Simulation summary

1. a-HfO2/O-Co(C5H5)* with 6.7 OH nm⁻², formed via O-H* + CoCp2 → O-Co(C5H5)* + CpH, reaction Co(C5H5)* + H2 → CoH(C5H5)* + H* (with that H on an atom that held the fragment), in-plane cell area 1.19 nm², pressure of the gas 10 Pa: transition-state theory on r²SCAN+rVV10 (remark: not checked against measurements; one patch of a glass that a learned potential made; the precursor's own reaction is doubtful; the reference surface relaxed to a lower form; with estimated vibrations) lg(A/s⁻¹) for the forward reaction of the adsorbed reactant, T = 250 °C 9.9, decadic logarithm of the rate coefficient in s⁻¹ for reaction out of the adsorbed state at 250 °C 3.2